First-principles data

SrIn8 (space group I4/mmm, tetragonal)
functional: r2SCAN
remark: metallic, and in good metals electrons carry most of the heat
K/μ: 5.95
longitudinal wave velocity: 2.63 km/s
transverse speed of sound: 0.97 km/s
average acoustic velocity: 1.11 km/s
Debye temperature T_D: 109 K
minimum lattice thermal conductivity κ_min: 0.28 W/(m·K)

P2NHF4 (space group P2_1/c, monoclinic)
functional: r2SCAN+rVV10 shifted to the HSE06 gap
lowest photon energy with direct absorption coefficient α_dir ≥ 1 μm⁻¹: 6.20 eV
calculated optical absorption onset relative to E_g: 0.15 eV
lowest photon energy with direct absorption coefficient α_dir ≥ 10 μm⁻¹: 6.46 eV
direct-transition absorption coefficient α(589 nm): 0.00 per μm
ideal solar cell efficiency for a 0.5 μm thick absorber with direct absorption only: 0.0 %

LaPd3Sn2 (space group C2/m, monoclinic)
functional: r2SCAN
density of states at the Fermi energy including spin-orbit interaction: 0.49 per eV per atom

HfIrPdGa (space group F-43m, cubic)
functional: HSE06
calculated band gap: 0.0 eV

Mg2PtZn6 (space group C2/m, monoclinic)
functional: r2SCAN
real permittivity ε′ at 633 nm: -13
ε_2 at 633 nm: 24

C7H4BrNO3 (space group P2_1/c, monoclinic)
functional: r2SCAN+rVV10 shifted to the HSE06 gap
long-wavelength refractive index: 1.87
electronic contribution to the dielectric constant: 3.48
index of refraction at 589 nm: 1.94
static electronic birefringence: 0.246
optical birefringence at 589 nm: 0.280
Abbe number V_d: 16

Sr2RuPtIn4 (space group Amm2, orthorhombic)
functional: r2SCAN
number of electrons in occupied 5p states per In atom: 2.2
normalized first moment of the occupied In 5p projected density of states about E_F: -2.59 eV

Sc2MgRh3 (space group P-3m1, trigonal)
functional: r2SCAN
number of electrons in occupied 3d states per Sc atom: 1.8
normalized first moment of the occupied Sc 3d projected density of states about E_F: -2.47 eV
number of electrons in occupied 4d states per Rh atom: 8.6
normalized first moment of the occupied Rh 4d projected density of states about E_F: -2.40 eV

Mn5In3O12 (space group P1, triclinic)
functional: r2SCAN+U
remark: metallic, and in good metals electrons carry most of the heat
K/μ: 2.45
longitudinal wave velocity: 6.51 km/s
transverse speed of sound: 3.35 km/s
average acoustic velocity: 3.75 km/s
Debye temperature T_D: 507 K
minimum lattice thermal conductivity κ_min: 1.5 W/(m·K)

Ca10AlTi8NbSi10O50 (space group P-1, triclinic)
functional: HSE06
calculated band gap: 4.6 eV

Hg2SnI2 (space group Cmmm, orthorhombic)
functional: r2SCAN+rVV10
absorptive part ε_2 of the interband dielectric function averaged from 800 to 2500 nm: 8.8

La2PtSe (space group P63/mmc)
functional: r2SCAN+rVV10
number of electrons in occupied 5d states per La atom: 2.0
normalized first moment of the occupied La 5d projected density of states about E_F: -2.92 eV
number of electrons in occupied 4f states per La atom: 0.2
normalized first moment of the occupied La 4f projected density of states about E_F: -2.75 eV
number of electrons in occupied 5d states per Pt atom: 8.9
normalized first moment of the occupied Pt 5d projected density of states about E_F: -3.83 eV

Mg3Ni2Zn (space group Fd-3m, cubic)
functional: r2SCAN
ħω_p (intraband, unscreened): 4.00 eV
energy of the lowest plasmon mode: 12.11 eV
plasmonic quality factor −ε_1/ε_2 at 633 nm: 0.63
solar energy absorption of an opaque layer: 32 %
visible light transmittance of a 10 nm film: 24 %
absorptive part ε_2 of the interband dielectric function averaged from 800 to 2500 nm: 34

Mn6Co5Ir (space group Immm, orthorhombic)
functional: r2SCAN
magnetic polarization J: 1.98 T
spin polarization at the Fermi level: 82 %

Sr2EuNbO6 (space group P2_1/c, monoclinic)
functional: r2SCAN
width of the fully spin-polarized energy window below the VBM: 0.82 eV
opposite-spin CBM relative to the overall CBM: 2.57 eV

KV5Te8 (space group C2/m, monoclinic)
functional: r2SCAN+rVV10
net spin moment: 0.7 μ_B/atom